Simulation summary

According to PBE, indium incorporated on the germanium sublattice (4-fold site) in spinel Ge3N4 (1 in 12) (remark: doubtful: the moment doesn't fit the electron count, so bands are partly filled on this k-mesh) has a total magnetic moment per cell of 0.874 μ_B and a maximum atom-resolved spin moment of 0.085 μ_B.
At the r2SCAN level, neutral hydrogen in an interstitial position in alpha-NaAlO2 (52-atom cell) shows a total magnetic moment per cell of 1 μ_B and a maximum atom-resolved spin moment of 0.545 μ_B.
According to r2SCAN, mercury incorporated on the sodium sublattice in nitratine (NaNO3) (R-3c, rhombohedral) (1 in 8) has a total magnetic moment per cell of 0.997 μ_B and a maximum atom-resolved spin moment of 0.415 μ_B.
At the r2SCAN level, a neutral Ti vacancy (site 2 of 2) in Ba2SrTi3O9 (Pm) (30-atom cell) shows a total magnetic moment per cell of 4.001 μ_B and a maximum atom-resolved spin moment of 0.624 μ_B.
According to r2SCAN+D3(BJ)-ATM, a neutral hafnium monovacancy (site 1 of 2) in ordered Hf0.75Zr0.25O2 (Pmm2, orthorhombic) (24-atom cell) has a total magnetic moment per cell of 4 μ_B and a maximum atom-resolved spin moment of 0.752 μ_B.
At the PBE+D3(BJ) level, Bi substituting for Mo in 2H-MoS2 (P63/mmc) (1 in 8) (remark: doubtful) shows a total magnetic moment per cell of 0.081 μ_B and a maximum atom-resolved spin moment of 0.018 μ_B.
According to PBE, a neutral indium monovacancy (site 3 of 5) in ordered InP0.6As0.4 (Cm, monoclinic) (30-atom cell) has a total magnetic moment per cell of 0.991 μ_B and a maximum atom-resolved spin moment of 0.104 μ_B.
At the PBE level, Cl substituting for S (next to 3 W) in MoWS4 (P-6m2) (1 in 16) (remark: doubtful) shows a total magnetic moment per cell of 0.001 μ_B and a maximum atom-resolved spin moment of 0.000 μ_B.
According to r2SCAN, a neutral Li interstitial in Sc2Ga2SiO8 (C2/m) (39-atom cell) (remark: doubtful) has a total magnetic moment per cell of 0.346 μ_B and a maximum atom-resolved spin moment of 0.047 μ_B.
According to LDA, Ga substituting for Si in Mg2GeSiN4 (Pc) (1 in 4) has a total magnetic moment per cell of 0.947 μ_B and a maximum atom-resolved spin moment of 0.192 μ_B.
At the LDA level, cadmium incorporated on the indium sublattice in InAlO3 (R3c, rhombohedral) (1 in 8) (remark: doubtful: the moment doesn't fit the electron count, so bands are partly filled on this k-mesh) shows a total magnetic moment per cell of 0.836 μ_B and a maximum atom-resolved spin moment of 0.068 μ_B.
At the r2SCAN level, a neutral Li vacancy (site 2 of 2) in Li3PS4 (I-42m) (32-atom cell) shows a total magnetic moment per cell of 1 μ_B and a maximum atom-resolved spin moment of 0.062 μ_B.
At the PBE level, a neutral Cd vacancy (next to 4 S) in Zn2Cd3S4Te (I-4m2) (30-atom cell) (remark: doubtful) shows a total magnetic moment per cell of 0.000 μ_B.
At the PBE level, strontium incorporated on the rubidium sublattice in RbO3Cl (R3m, rhombohedral) (14.3% Sr) shows a total magnetic moment per cell of 0.997 μ_B and a maximum atom-resolved spin moment of 0.085 μ_B.
At the PBEsol level, nitrogen incorporated on the carbon sublattice (site 3 of 3) in 6H-SiC (P63mc, hexagonal) (1 in 24) (remark: doubtful) shows a total magnetic moment per cell of 0.302 μ_B and a maximum atom-resolved spin moment of 0.017 μ_B.
According to r2SCAN, a neutral S interstitial in MnS (I-4m2) (32-atom cell) has a total magnetic moment per cell of 0.000 μ_B and a maximum atom-resolved spin moment of 4.188 μ_B.